DFT results

According to r2SCAN ΔSCF on r2SCAN+rVV10 geometries, a Si atom (in H6NSi2; bonded to 3 H and N; one of 2 alike) of reacted trisilylamine (split into H6NSi2 (on Si) and SiH3 (on O)) on dehydrated amorphous SiO₂ with strained, exposed Si sites and 1.4 free OH/nm² (0.69 nm⁻² coverage) (remark: not checked against measurements; one small patch, and a learned potential made the glass; the surface is metastable, as it has a lower form; other products may be lower) has a shift in Si 2p3/2 binding energy from that of Si bonded to 3 H and N in SiH₃(NSi₂H₆) vapor of -0.23 eV, an initial-state part of the Si 2p3/2 shift (relative to Si bonded to 3 H and N in gaseous SiH3(NSi2H6)) of 0.42 eV and a final-state (screening) part of the Si 2p3/2 shift (relative to Si bonded to 3 H and N in gaseous SiH3(NSi2H6)) of -0.65 eV.

At the PBEsol ΔSCF on r2SCAN+rVV10 geometries level, a Si atom (in C6H15O3Si; bonded to H and 3 O) of reacted Si(OEt)4 (split into C6H15O3Si (on Si) and C2H5O (on Si)) on pristine p(2×2)-reconstructed Si(100) with buckled dimers (0.85 nm⁻² coverage) (remark: not checked against measurements; other products may be lower) shows a core-level Si 2p3/2 binding-energy shift (relative to Si bonded to 4 O in gaseous Si(OEt)4) of 0.55 eV.

According to r2SCAN ΔSCF on r2SCAN+rVV10 geometries, a Si atom (in CH3Cl2Si; bonded to C and 2 Cl, and to O of the surface) of reacted SiMeCl3 (split into CH3Cl2Si (on Al and O) and Cl (on Al)) on bare α-Al2O3(0001) (coverage 0.73 per nm²) (remark: not checked against measurements; other products may be lower) has a core-level Si 2p3/2 binding-energy shift (relative to Si bonded to C and 3 Cl in gaseous SiMeCl3) of -1.10 eV, an initial-state part of the Si 2p3/2 shift (relative to Si bonded to C and 3 Cl in gaseous SiMeCl3) of -0.24 eV and a final-state (screening) part of the Si 2p3/2 shift (relative to Si bonded to C and 3 Cl in gaseous SiMeCl3) of -0.86 eV.

According to RPBE ΔSCF on r2SCAN+rVV10 geometries, a Si atom (bonded to 3 Ru of the surface) of reacted SiH2I2 (split into Si (on Ru), 2 × H (on Ru) and 2 × I (on Ru)) on clean Ru(0001) (0.99 nm⁻² coverage) (remark: not checked against measurements; other products may be lower) has a Si 2p3/2 core-level shift relative to Si bonded to 2 H and 2 I in gas-phase SiH₂I₂ after adding the work function of the adsorbate-free surface of -4.44 eV.

According to PBEsol ΔSCF on r2SCAN+rVV10 geometries, a Si atom (bonded to H and 3 N) of intact adsorbed SiH(NMe2)3 on hydroxylated (1̄11) surface of monoclinic HfO₂ with 2.3 terminal and 2.3 bridging OH groups per nm² (0.76 nm⁻² coverage) (remark: not checked against measurements) has a core-level Si 2p3/2 binding-energy shift (relative to Si bonded to H and 3 N in gaseous SiH(NMe2)3) of 0.34 eV.

At the HSE06 ΔSCF on r2SCAN+rVV10 geometries level, a Si atom (in Cl3Si; bonded to 3 Cl, and to O of the surface) of reacted SiCl4 (split into Cl3Si (on O and Zn) and Cl (on Ga)) on bare amorphous InGaZnO4 (coverage 0.86 per nm²) (remark: not checked against measurements; one small patch, and a learned potential made the glass; other products may be lower) shows a Si 2p3/2 core-level shift with respect to Si bound to 4 Cl atoms in gaseous SiCl₄ of -0.97 eV.

According to r2SCAN ΔSCF on r2SCAN+rVV10 geometries, a Si atom (in SiH; bonded to H, and to 3 Ir of the surface) of reacted SiH2I2 (split into SiH (on Ir), H (on Ir) and 2 × I (on Ir)) on clean Ir(111) (0.98 nm⁻² coverage) (remark: not checked against measurements; other products may be lower) has a Si 2p3/2 core-level shift relative to Si bonded to 2 H and 2 I in gas-phase SiH₂I₂ after adding the work function of the adsorbate-free surface of -2.90 eV, a Si 2p3/2 core-level shift excluding final-state screening (vs. Si coordinated to 2 H and 2 I in SiH₂I₂ gas, adsorbate-free substrate work function added) of -0.02 eV and a final-state (screening) part of the Si 2p3/2 shift (relative to Si bonded to 2 H and 2 I in gaseous SiH2I2, after adding the adsorbate-free surface's work function) of -2.88 eV.

According to RPBE ΔSCF on r2SCAN+rVV10 geometries, a Si atom (bonded to 3 H and Si) of intact adsorbed Si2H6 on pristine TiN (100) facet (0.86 nm⁻² coverage) (remark: not checked against measurements) has a Si 2p3/2 binding energy shift with respect to Si bound to 3 H and another Si in gaseous Si₂H₆ (adsorbate-free surface's work function added) of -2.87 eV.